Q: What does r2SCAN give for V12Ge3As (Pmmm)?
A: The unscreened free-carrier plasma energy ħω_p is 3.08 eV, the energy of the lowest plasmon mode is 20.82 eV, the solar absorptance α_s (opaque) is 38 %, the visible light transmission (VLT) through a 10 nm film is 14 %, the hyperbolic bandwidth is 0.00 eV and the average interband dielectric loss factor ε″ over the 800–2500 nm band is 45.

Task: estimate the r2SCAN result for Sr2Mg (I4/mmm).
Answer: unscreened free-carrier plasma energy ħω_p 3.87 eV, energy of the lowest plasmon mode 7.97 eV, plasmonic figure of merit −ε′/ε″ at 633 nm 1.2, solar absorptance α_s (opaque) 33 %, visible light transmission (VLT) through a 10 nm film 58 % and hyperbolic bandwidth 0.00 eV

Task: estimate the r2SCAN result for Ti₂MoPt (Fm-3m).
Answer: unscreened free-carrier plasma energy ħω_p 3.38 eV, energy of the lowest plasmon mode 13.47 eV, solar absorptance α_s (opaque) 38 %, visible light transmission (VLT) through a 10 nm film 8 % and average interband dielectric loss factor ε″ over the 800–2500 nm band 44

Task: estimate the r2SCAN result for Ta₄Mn₃Co (Pmmm).
Answer: unscreened free-carrier plasma energy ħω_p 4.05 eV, minimum principal-axis bare plasma energy ħω_p,min 3.66 eV, energy of the lowest plasmon mode 22.19 eV, solar absorptance α_s (opaque) 44 %, visible light transmission (VLT) through a 10 nm film 12 % and hyperbolic bandwidth 0.00 eV

Task: estimate the r2SCAN result for EuCuAs (P6₃/mmc).
Answer: unscreened free-carrier plasma energy ħω_p 1.59 eV, minimum principal-axis bare plasma energy ħω_p,min 0.99 eV, energy of the lowest plasmon mode 13.72 eV, solar absorptance α_s (opaque) 63 %, visible light transmission (VLT) through a 10 nm film 28 % and hyperbolic bandwidth 0.00 eV

Task: estimate the r2SCAN result for Pd4Si (Cmmm).
Answer: unscreened free-carrier plasma energy ħω_p 5.43 eV, minimum principal-axis bare plasma energy ħω_p,min 4.69 eV, plasmonic figure of merit −ε′/ε″ at 633 nm 0.20, solar absorptance α_s (opaque) 39 %, visible light transmission (VLT) through a 10 nm film 28 % and hyperbolic bandwidth 0.00 eV

Q: What does r2SCAN give for Ni₂Ru₂Ir₅ (P-1)?
A: The unscreened free-carrier plasma energy ħω_p is 4.72 eV, the minimum principal-axis bare plasma energy ħω_p,min is 4.41 eV, the plasmonic figure of merit −ε′/ε″ at 633 nm is 0.78, the solar absorptance α_s (opaque) is 21 %, the visible light transmission (VLT) through a 10 nm film is 9 % and the hyperbolic bandwidth is 0.00 eV.

Task: estimate the r2SCAN result for HfFe₆Ge₆ (P6/mmm).
Answer: unscreened free-carrier plasma energy ħω_p 1.50 eV, minimum principal-axis bare plasma energy ħω_p,min 1.28 eV, energy of the lowest plasmon mode 19.17 eV, solar absorptance α_s (opaque) 45 %, visible light transmission (VLT) through a 10 nm film 21 % and hyperbolic bandwidth 0.00 eV

Q: What does r2SCAN give for U2Ni21B6 (Fm-3m)?
A: The unscreened free-carrier plasma energy ħω_p is 2.40 eV, the plasmonic figure of merit −ε′/ε″ at 633 nm is 0.09, the solar absorptance α_s (opaque) is 39 %, the visible light transmission (VLT) through a 10 nm film is 19 % and the average interband dielectric loss factor ε″ over the 800–2500 nm band is 52.

Task: estimate the r2SCAN result for Mg3InGa (P21/m).
Answer: unscreened free-carrier plasma energy ħω_p 7.12 eV, minimum principal-axis bare plasma energy ħω_p,min 6.73 eV, energy of the lowest plasmon mode 11.95 eV, plasmonic figure of merit −ε′/ε″ at 633 nm 1.5, solar absorptance α_s (opaque) 15 % and visible light transmission (VLT) through a 10 nm film 13 %

Task: estimate the r2SCAN result for Sc₂Ir₄GaSi₃ (P-4m2).
Answer: unscreened free-carrier plasma energy ħω_p 3.88 eV, minimum principal-axis bare plasma energy ħω_p,min 3.05 eV, energy of the lowest plasmon mode 20.42 eV, plasmonic figure of merit −ε′/ε″ at 633 nm 0.02, solar absorptance α_s (opaque) 45 % and visible light transmission (VLT) through a 10 nm film 28 %

Task: estimate the r2SCAN result for Pt₃Cd₂Ga (R-3m).
Answer: unscreened free-carrier plasma energy ħω_p 4.40 eV, minimum principal-axis bare plasma energy ħω_p,min 3.52 eV, energy of the lowest plasmon mode 13.26 eV, plasmonic figure of merit −ε′/ε″ at 633 nm 0.11, solar absorptance α_s (opaque) 41 % and visible light transmission (VLT) through a 10 nm film 22 %

Q: What does r2SCAN give for Au₃SiBi (Imma)?
A: The unscreened free-carrier plasma energy ħω_p is 5.64 eV, the minimum principal-axis bare plasma energy ħω_p,min is 3.09 eV, the energy of the lowest plasmon mode is 10.73 eV, the plasmonic figure of merit −ε′/ε″ at 633 nm is 0.22, the solar absorptance α_s (opaque) is 34 % and the visible light transmission (VLT) through a 10 nm film is 18 %.

Q: What does r2SCAN give for Mg₆IrZn₁₂ (R-3)?
A: The unscreened free-carrier plasma energy ħω_p is 5.07 eV, the minimum principal-axis bare plasma energy ħω_p,min is 4.46 eV, the energy of the lowest plasmon mode is 12.60 eV, the plasmonic figure of merit −ε′/ε″ at 633 nm is 0.85, the solar absorptance α_s (opaque) is 25 % and the visible light transmission (VLT) through a 10 nm film is 18 %.

Q: What does r2SCAN give for YRh2Si4 (Pnma)?
A: The unscreened free-carrier plasma energy ħω_p is 3.36 eV, the minimum principal-axis bare plasma energy ħω_p,min is 1.79 eV, the energy of the lowest plasmon mode is 19.29 eV, the solar absorptance α_s (opaque) is 50 %, the visible light transmission (VLT) through a 10 nm film is 23 % and the hyperbolic bandwidth is 0.00 eV.

Task: estimate the r2SCAN result for Ti3Si2 (P4/mbm).
Answer: unscreened free-carrier plasma energy ħω_p 3.46 eV, minimum principal-axis bare plasma energy ħω_p,min 2.94 eV, energy of the lowest plasmon mode 18.55 eV, solar absorptance α_s (opaque) 47 %, visible light transmission (VLT) through a 10 nm film 27 % and hyperbolic bandwidth 0.00 eV